{"compound": "clean Cu(111)", "system": "bis(ethylcyclopentadienyl)ruthenium adsorbed on a full inhibitor layer of butylsilane (bound by SiH3(nBu) → SiC4H11* + ½ H2; 6.1 per nm²), A = 1.48 nm² per cell", "method": "r2SCAN+rVV10", "closest H···H contact between the adsorbed molecule and the inhibitor layer [Å]": 2.18, "Δz of the precursor's Ru from the undisturbed layer's top heavy atom, positive above it [Å]": 4.2, "net charge of the adsorbed molecule by Bader charge analysis [e]": 0.00}
{"compound": "amorphous HfO2 with 6.7 OH per nm²", "system": "reaction O-H* + HfCl4 → O-HfCl3* + HCl at a full inhibitor layer of butyl(dimethylamino)dimethylsilane (bound by SiMe2(nBu)(NMe2) + H* → SiC6H15* + C2H7N; 2.5 per nm²), 1.19 nm² cell", "method": "optB88-vdW//r2SCAN+rVV10", "remark": "not checked against measurements; one patch of a glass that a learned potential made; other bonds change too", "reaction energy to the adsorbed products, relative to the separated reactants [eV]": 0.25}
{"compound": "Si0.5Ge0.5(100) with Si–Ge dimers each carrying OH on the Si and H on the Ge, the OH alternating sides along the row", "system": "reaction O-H* + MoCl5 → O-MoCl4* + HCl at a full inhibitor layer of (dimethylamino)trimethylsilane (bound by SiMe3(NMe2) + H* → SiC3H9* + C2H7N; 3.3 per nm²), less one molecule per cell,, A = 1.22 nm² per cell", "method": "r2SCAN+rVV10", "remark": "not checked against measurements; an electron may have moved between the precursor and the surface; one random arrangement of the alloy", "transition-state energy referenced to the reactants at infinite separation [eV]": -0.18, "activation energy from the adsorbed state [eV]": 0.94, "ΔETS, inhibited minus uninhibited surface, each at its best site [eV]": 0.81}
{"compound": "hydroxylated monoclinic ZrO2(-111) with 4.5 bridging OH nm⁻²", "system": "reaction O-H* + Mo(cht)(CO)3 → O-Mo(CO)3(cht·H)* (Mo(cht)(CO)3 = tricarbonyl(cycloheptatriene)molybdenum), at a gas pressure of 10 Pa, in a 1.33 nm² simulation cell", "method": "transition-state theory on rev-vdW-DF2//r2SCAN+rVV10", "remark": "this method missed its lab check on sticking probabilities; a lower, reacted state exists; includes a rearrangement of the surface; the product can fall back, so it assumes a further step that takes 1 s", "log10 of the site-normalised net rate (s⁻¹) at 150 °C, parallel reactions not considered": -9.8, "log10 of the site-normalised net rate (s⁻¹) at 250 °C, parallel reactions not considered": -10.8, "log10 of the site-normalised net rate (s⁻¹) at 350 °C, parallel reactions not considered": -11.4, "log10 of the site-normalised net rate (s⁻¹) at 450 °C, parallel reactions not considered": -11.9}
{"compound": "pristine TiN(100)", "system": "reaction Ru(tmm)(CO)3 → Ru(tmm)(CO)2* + CO* (Ru(tmm)(CO)3 = tricarbonyl(trimethylenemethane)ruthenium) at a full inhibitor layer of isopropanol (bound by iPrOH → C3H7O* + ½ H2; 5.0 per nm²), less one molecule per cell,, at a gas pressure of 10 Pa, in a 1.78 nm² simulation cell", "method": "transition-state theory on r2SCAN+rVV10", "remark": "not checked against measurements; from a constrained structure, not a true saddle; its electronic state is in doubt; the top may be a constrained point on the way into the layer; with estimated vibrations", "Arrhenius activation energy for reaction from the adsorbed state (250 °C) [eV]": 1.15, "log10 of the pre-exponential factor for the reaction from the adsorbed state in s⁻¹ at 250 °C": 11.3, "log10 k_fwd (k_fwd in s⁻¹, adsorbed reactant) at 250 °C": 0.3, "log₁₀ of the forward reaction rate per surface site (s⁻¹) at 250 °C, back reaction ignored": -8.7}
{"compound": "clean Ru(0001)", "system": "reaction CCTBA → Co2(CO)5(C6H10)* + CO* (CCTBA = dicobalt hexacarbonyl tert-butylacetylene) at a full inhibitor layer of aniline (bound by aniline → C6H6N* + ½ H2; 1.9 per nm²), A = 1.57 nm² per cell", "method": "r2SCAN+rVV10", "remark": "not checked against measurements; from a constrained structure, not a true saddle; the top may be a constrained point on the way into the layer", "transition-state energy referenced to the reactants at infinite separation [eV]": -1.10, "ΔETS, inhibited minus uninhibited surface, each at its best site [eV]": 5.78}
{"compound": "α-cristobalite SiO2(101) with 4.9 single silanols per nm²", "system": "reaction O-H* + Hf(NEtMe)4 → O-Hf(NEtMe)3* + HNEtMe (Hf(NEtMe)4 = tetrakis(ethylmethylamido)hafnium), 1.63 nm² cell", "method": "rev-vdW-DF2//r2SCAN+rVV10", "remark": "not checked against measurements", "reaction energy to the adsorbed products, relative to the separated reactants [eV]": -2.35, "ΔEr for non-interacting reactants going to non-interacting products [eV]": -1.65, "product desorption energy [eV]": 0.70}
{"compound": "Ge(100)-(2×1), with one H on each dimer atom", "system": "reaction Ge-H* + MoOCl4 → Ge-(MoOCl4·H)*, 1.28 nm² cell", "method": "r2SCAN+rVV10", "remark": "this method missed its lab check on barriers; a higher saddle may lie on the way; an electron probably moves on adsorption", "activation energy from the adsorbed state [eV]": 1.04}
{"compound": "amorphous Al2O3 with 7.2 OH per nm², carrying the product of O-H* + Mo(PhEt)2 → O-Mo(PhEt)(PhEt·H)*", "system": "reaction Mo(PhEt)(PhEt·H)* + H2 → Mo(PhEt·H)(H2)* + PhEt, 2.22 nm² cell, gas at 10 Pa", "method": "transition-state theory on ωB97M-V//r2SCAN+rVV10", "remark": "not checked against measurements; a lower path may exist; one patch of a glass that a learned potential made; the adsorbed product is no minimum; the slab has a lower form; with estimated vibrations", "log10 of the site-normalised net rate (s⁻¹) at 150 °C, parallel reactions not considered": -18.2, "log10 of the site-normalised net rate (s⁻¹) at 250 °C, parallel reactions not considered": -13.0, "log10 of the site-normalised net rate (s⁻¹) at 350 °C, parallel reactions not considered": -9.6, "log10 of the site-normalised net rate (s⁻¹) at 450 °C, parallel reactions not considered": -7.1}
{"compound": "a-MoO3 with 4.1 OH/nm² (Mo native oxide model)", "system": "H2 adsorbed on a full inhibitor layer of 3-hexyne (bound by hexyne + H* → C6H11*; 2.7 per nm²), at a gas pressure of 10 Pa, in a 1.46 nm² simulation cell", "method": "transition-state theory on rev-vdW-DF2//r2SCAN+rVV10", "remark": "r2SCAN+rVV10 missed its lab check on layers' densities and losses; one patch of a glass that a learned potential made", "base-10 logarithm of the equilibrium fractional coverage of the intact adsorbate at 250 °C, without reactions": -8.6}
{"compound": "bare Mo(110)", "system": "MoO2Cl2 adsorbed on a full inhibitor layer of pinacolborane (bound by HBpin → BC6H12O2* + ½ H2; 2.6 per nm²), 1.54 nm² cell", "method": "r2SCAN+rVV10", "remark": "not checked against measurements; the adsorbed precursor is ionized, so this holds only at about one per cell", "adsorption energy for molecular (undissociated) adsorption, negative if favorable [eV]": -1.07}
{"compound": "clean W(110)", "system": "tetraisopropoxohafnium adsorbed on a full inhibitor layer of aniline (bound by aniline → C6H6N* + ½ H2; 2.7 per nm²), A = 1.48 nm² per cell", "method": "transition-state theory on rev-vdW-DF2//r2SCAN+rVV10", "remark": "not checked against measurements; with estimated vibrations", "activation energy of non-dissociative desorption at 250 °C (Arrhenius) [eV]": 1.06, "log10 k_des (k_des in s⁻¹) for desorption of the intact molecule at 150 °C": 7.2, "log10 k_des (k_des in s⁻¹) for desorption of the intact molecule at 250 °C": 9.7, "log10 k_des (k_des in s⁻¹) for desorption of the intact molecule at 350 °C": 11.3}
{"compound": "4H-SiC(0001), with one H on each top Si atom", "system": "reaction Ru(dmbd)(CO)3 → Ru(dmbd)(CO)2* + CO (Ru(dmbd)(CO)3 = tricarbonyl(2,3-dimethylbutadiene)ruthenium), 0.98 nm² cell, gas at 10 Pa", "method": "transition-state theory on rev-vdW-DF2//r2SCAN+rVV10", "remark": "this method missed its lab check on sticking probabilities; on the hexagonally stacked one of this polytype's two terraces", "log10 of the site-normalised net rate (s⁻¹) at 150 °C, parallel reactions not considered": -16.4, "log10 of the site-normalised net rate (s⁻¹) at 250 °C, parallel reactions not considered": -13.3, "log10 of the site-normalised net rate (s⁻¹) at 350 °C, parallel reactions not considered": -11.2, "log10 of the site-normalised net rate (s⁻¹) at 450 °C, parallel reactions not considered": -9.6}
{"compound": "(0001) facet of wurtzite-type ZnO bearing 5.6 bridging hydroxyl (OH) groups per square nanometer", "system": "tricarbonyl(trimethylenemethane)ruthenium adsorbed, A = 1.08 nm² per cell", "method": "rev-vdW-DF2//r2SCAN+rVV10", "remark": "not checked against measurements; a lower, reacted state exists; includes a rearrangement of the surface; the polar slab has an unscreened field", "adsorption energy for molecular (undissociated) adsorption, negative if favorable [eV]": -0.46}
{"compound": "amorphous TiO2 with 4.1 OH per nm²", "system": "TiCl4 adsorbed on a full inhibitor layer of (dimethylamino)trimethylsilane (bound by SiMe3(NMe2) + H* → SiC3H9* + C2H7N; 3.4 per nm²), less one molecule per cell,, 1.46 nm² cell, gas at 10 Pa", "method": "transition-state theory on rev-vdW-DF2//r2SCAN+rVV10", "remark": "not checked against measurements; it binds more strongly between the inhibitors; one patch of a glass that a learned potential made; rates may be too high at low temperature; with estimated vibrations", "base-10 logarithm of the equilibrium fractional coverage of the intact adsorbate at 250 °C, without reactions": -7.2}
{"compound": "β-Si3N4(0001) with 6.0 OH and 6.0 NH per nm², carrying the product of Mo(cht)(CO)3 → Mo(cht)(CO)2* + CO", "system": "reaction Mo(cht)(CO)2* + H2 → MoH(CO)2(cht·H)*, A = 1.50 nm² per cell", "method": "optB88-vdW//r2SCAN+rVV10", "remark": "not checked against measurements; an approximate top, which may be no true saddle; the precursor's own reaction is doubtful; the slab has a lower form", "activation energy from the adsorbed state [eV]": 1.32, "transition-state energy referenced to the reactants at infinite separation [eV]": 1.22}
{"compound": "amorphous Ta2O5 with 4.7 OH per nm², carrying the product of O-H* + Mo(NMe2)4 → O-Mo(NMe2)3* + HNMe2 (with further changes of bonds)", "system": "reaction Mo(NMe2)2(NMe2·H)* + H2 → MoH(NMe2)(NMe2·H)* + HNMe2, at a gas pressure of 10 Pa, in a 1.27 nm² simulation cell", "method": "transition-state theory on ωB97M-V//r2SCAN+rVV10", "remark": "not checked against measurements; one patch of a glass that a learned potential made; the precursor's own reaction is doubtful; the slab has a lower form", "Arrhenius activation energy for reaction from the adsorbed state (250 °C) [eV]": 1.14, "log10 k_fwd (k_fwd in s⁻¹, adsorbed reactant) at 250 °C": 0.1, "base-10 logarithm of the reverse rate coefficient in s⁻¹ at 250 °C": 2.9, "Ea for desorption of the gaseous product (Arrhenius, 250 °C) [eV]": 0.70, "log10 of the first-order rate constant for desorption of the gaseous product in s⁻¹ at 250 °C": 10.7, "log10 of the reaction probability at 250 °C": -12.8}
{"compound": "OH-covered wurtzite CoO(0001) (5.7 bridging OH/nm²) as a model for the native oxide on Co", "system": "tetrakis(dimethylamido)hafnium adsorbed on a full inhibitor layer of butylphosphonic acid (bound by BuPO3H2 → PC4H10O3* + H*; 2.8 per nm²), less one molecule per cell,, at a gas pressure of 10 Pa, in a 1.40 nm² simulation cell", "method": "transition-state theory on optB88-vdW//r2SCAN+rVV10", "remark": "not checked against measurements; this method nearly closes the oxide's gap; with estimated vibrations", "base-10 logarithm of the equilibrium fractional coverage of the intact adsorbate at 250 °C, without reactions": -3.9}
{"compound": "clean Pt(111)", "system": "reaction Ru(tmm)(CO)3 → Ru(tmm)(CO)2* + CO* (Ru(tmm)(CO)3 = tricarbonyl(trimethylenemethane)ruthenium) at a full inhibitor layer of 3-hexyne (bound by hexyne → C6H9* + ½ H2; 3.0 per nm²), less one molecule per cell,, A = 1.67 nm² per cell", "method": "r2SCAN+rVV10", "Ru–C distance between the reacting atoms in the transition state [Å]": 2.79, "Ru–Pt distance between the reacting atoms in the transition state [Å]": 2.90, "C–Pt distance between the reacting atoms in the transition state [Å]": 1.85}
{"compound": "Cu2O(100) with 5.6 bridging OH per nm² (a model of copper's native oxide), carrying the product of O-H* + Ru(acac)2(CO)2 → O-Ru(acac)(CO)2* + Hacac", "system": "reaction Ru(acac)(CO)2* + H2 → RuH(CO)2* + Hacac, A = 1.43 nm² per cell", "method": "r2SCAN+rVV10", "remark": "the precursor's own reaction is doubtful; the reference surface relaxed to a lower form; the surface rearranged as it relaxed", "H–O separation at the saddle point for the bond that forms [Å]": 1.23, "Ru–H separation at the saddle point for the bond that forms [Å]": 1.70, "interatomic H–H distance at the TS for a bond that breaks [Å]": 1.17, "Ru-O interatomic distance at the TS geometry (shorter of two bonds broken in the reaction) [Å]": 2.11, "longer of the two scissile Ru–O bond lengths in the TS geometry [Å]": 2.12, "lower bound on ν_imag of the transition state [1/cm]": 1494}
{"compound": "bare Pt(111) vs. amorphous Si3N4 (4.3 nm⁻² NH2, 4.3 nm⁻² NH)", "system": "initial uptake of tris(acetylacetonato)ruthenium with no inhibitor, precursor gas at 10 Pa", "method": "transition-state theory on rev-vdW-DF2//r2SCAN+rVV10 (no better than guessing on published processes)", "remark": "this method missed its lab check on sticking probabilities; first steps on ideal surfaces, not a film's selectivity; one patch of a glass that a learned potential made; the slab has a lower form; this approach missed its lab check on selectivity; uptake on Pt(111) may be too high", "base-10 logarithm of the uptake rate on Pt(111) relative to Si3N4 at 150 °C": 16.0, "base-10 logarithm of the uptake rate on Pt(111) relative to Si3N4 at 250 °C": 14.3, "base-10 logarithm of the uptake rate on Pt(111) relative to Si3N4 at 350 °C": 12.4}
{"compound": "distorted bare cubic TaN(100) surface", "system": "reaction Ru(dmbd)(CO)3 → C9H9O3Ru* + H* (by C-H scission, on the surface's metal atoms; Ru(dmbd)(CO)3 = tricarbonyl(2,3-dimethylbutadiene)ruthenium), at a gas pressure of 10 Pa, in a 1.54 nm² simulation cell", "method": "transition-state theory on optB88-vdW//r2SCAN+rVV10", "remark": "r2SCAN+rVV10 missed its lab check on sticking probabilities; a structure isn't fully relaxed; includes a rearrangement of the surface; its electronic state is in doubt; other bonds change too; the adsorbed molecule has a nearly broken bond; the ideal slab's distortion is peculiar to this cell; with estimated vibrations", "Arrhenius activation energy for reaction from the adsorbed state (250 °C) [eV]": 1.01, "log10 k_fwd (k_fwd in s⁻¹, adsorbed reactant) at 250 °C": 3.9}
{"compound": "pristine NiSi(010) in the Pnma setting, where b is the smallest lattice parameter", "system": "reaction MoO2Cl2 → MoOCl2* + O* at a full inhibitor layer of aniline (bound by aniline → C6H6N* + H*; 2.7 per nm²), at a gas pressure of 10 Pa, in a 1.13 nm² simulation cell", "method": "transition-state theory on optB88-vdW//r2SCAN+rVV10", "remark": "not checked against measurements; the slab has a lower form; with estimated vibrations", "Arrhenius activation energy for reaction from the adsorbed state (400 °C) [eV]": 1.12, "log10 k_fwd (k_fwd in s⁻¹, adsorbed reactant) at 400 °C": 4.8, "base-10 logarithm of the reverse rate coefficient in s⁻¹ at 400 °C": 10.6, "log₁₀ of the forward reaction rate per surface site (s⁻¹) at 400 °C, back reaction ignored": 4.1}
{"compound": "hydroxylated rutile SnO2(110), with 4.7 terminal OH and 4.7 bridging OH per nm²", "system": "reaction O-[C3H9Si]* + MoO2Cl2 → O-MoO2Cl* + [C3H9Si]Cl at a full inhibitor layer of (dimethylamino)trimethylsilane (bound by SiMe3(NMe2) + H* → SiC3H9* + C2H7N; 2.3 per nm²), 1.29 nm² cell", "method": "HSE06-D3(BJ)//r2SCAN+rVV10", "remark": "not checked against measurements; sensitive to the slab's thickness", "reaction energy to the adsorbed products, relative to the separated reactants [eV]": -0.66, "ΔEr for non-interacting reactants going to non-interacting products [eV]": -0.17}